Calculated properties

HCl adsorbed on clean Si(100)-p(2×2) with tilted dimers, 3.4 molecules nm⁻², removal of one surface atom as SiCl2(g), 1.18 nm² surface cell | RPBE//r2SCAN+rVV10 (remark: not checked against measurements; an upper bound) | removal energy (at the easiest site found, with any ligands taken from the surface): 4.29 eV
NH2/H-terminated AlN(10-10) (one NH2 on each top-layer Al, one H on each top-layer N), surface N atom (bonded to 3 Al, and to Al of the adsorbate; 1.7 Å below the adsorbate-free surface's top heavy atom) beside the adsorbed product of the step N-H* + AlEt3 → N-AlEt2* + C2H6, surface coverage 1.08 nm⁻² | r2SCAN ΔSCF on r2SCAN+rVV10 geometries (remark: its lab check passed, but had no case like this; the product may have lower forms) | core-level N 1s binding energy (from the vacuum level of the adsorbate-free surface, calibrated to one measured line): 400.88 eV | core-level N 1s binding-energy shift (relative to the substrate's own line): 0.02 eV | initial-state part of the N 1s shift (relative to the substrate's own line): -0.01 eV | final-state (screening) part of the N 1s shift (relative to the substrate's own line): 0.03 eV
disilicon dinitride oxide (Cmc2_1, no. 36), substitutional manganese impurity at the silicon site, lowest-energy structure taken separately for each charge | r²SCAN (remark: the supercell may bias an open shell's anisotropy; not checked against measurements) | lowest principal value of the elastic dipole (positive if it expands the crystal) (charge -2, Fermi level at the valence band top): 9.9 eV | middle principal value of the elastic dipole (positive if it expands the crystal) (charge -2, Fermi level at the valence band top): 15.1 eV | highest principal value of the elastic dipole (positive if it expands the crystal) (charge -2, Fermi level at the valence band top): 20.3 eV
gas-phase dissociation n-C3F7I⁺ → CF2ICF2 + CF3⁺, parent molecule: heptafluoro-1-iodopropane | ωB97M-V//ωB97X-D3(BJ) (remark: not checked against measurements) | dissociation energy at 0 K: 2.79 eV
antipolar orthorhombic (Pbca) Hf0.5Zr0.5O2 with Ga on 6.25% of the cation sites and compensating vacancies on 1.56% of the O sites, clamped to the polar phase's (111) plane at 0% biaxial strain, in its own lowest orientation, one quasi-random Hf15Zr15Ga2O63 cell | r2SCAN+rVV10 | effective coordination number of O: 3.4 | mean bond length of O: 2.126 Å
indium aluminum phosphide InAl3P4 (P-43m, no. 215), substitutional silver impurity at the aluminum site, alloy with ordered site occupancies | DD-RSH-CAM | zero phonon line (electron capture at charge -1): 1.26 eV | relaxation energy (electron capture at charge -1): 0.18 eV | mean phonon energy (electron capture at charge -1): 34 meV | lower bound on the Huang Rhys factor (electron capture at charge -1): 5.3 | classical barrier to nonradiative capture (electron capture at charge -1): 1.60 eV | emission peak if radiative (electron capture at charge -1): 1.08 eV
HZO (Cmmm, no. 65), substitutional iron impurity at the hafnium site | r²SCAN | distance from the Fe atom to its nearest neighbour, O (charge -2): 2.10 Å | displacement of the Fe atom from the lattice site (charge -2): 0.00 Å | distance from the Fe atom to its nearest neighbour, O (charge -3): 2.10 Å | displacement of the Fe atom from the lattice site (charge -3): 0.00 Å
In-doped wurtzite Al0.75Sc0.25N with In on 8.33% of cation sites, stress-free, Al32Sc12In4N48 SQS supercell, one configuration | GGA-PBEsol | static permittivity perpendicular to c (at fixed strain): 9.91 | static permittivity along c (at fixed strain): 12.87
polar orthorhombic (Pca21) ZrO2 with Ca on 9.38% of the cation sites and compensating vacancies on 4.69% of the O sites, stress-free, one Zr29Ca3O61 SQS, monodomain, 1 = long axis, 3 = polarization direction with fluorite as the nonpolar reference | HSE (remark: not checked against measurements; the polar phase is strongly distorted; uncertain, as one strain is very soft) | piezoelectric constant d31: 21.8 pm/V | piezoelectric constant d32: -9.6 pm/V | piezoelectric constant d15: 7.8 pm/V | piezoelectric constant d24: 28.2 pm/V
the reaction Mo((CH3)3CN)(N(CH3)2)2* → Mo(N(CH3)2)2* + (CH3)3CN* on Mo(111) | r2SCAN+rVV10//rev-vdW-DF2 (remark: the same calculation in rev-vdW-DF2 missed its lab check) | activation barrier from the adsorbed reactant: 0.38 eV
first intermediate in the aqueous cleavage of the Si-Sb bond of SiH2(OH)-SbH2 (a cluster model of antimony-doped silicon) by HF2⁻, 3 further explicit waters, etchant at 1 mol/L, associative path; at this point: adduct | ωB97M-V/SMD//B3LYP-D4 | Si-Sb Wiberg bond order (bond to the leaving group): 0.94 | intrinsic atomic orbital charge on the central Si: 0.94 e | intrinsic atomic orbital charge on the leaving Sb: 0.09 e | Si-F Wiberg bond order (new bond): 0.42
aqueous cleavage of the Si-O bond of Si(OH)2(O⁻)-OSiH3 (a cluster model of SiO2 in an alkali) by water (helped by H3PO4), extra explicit waters: 3, etchant: 1 M, mechanism: associative | r2SCAN-D4/SMD//B3LYP-D4 (remark: this method missed its lab check; in ωB97M-V/SMD it lies below a neighboring minimum, so is no barrier from that side) | Gibbs energy of the second transition state relative to the separated reactants (H transfer, 25 °C): -19.5 kJ/mol | Gibbs energy of the third transition state relative to the separated reactants (H transfer, 25 °C): -14.7 kJ/mol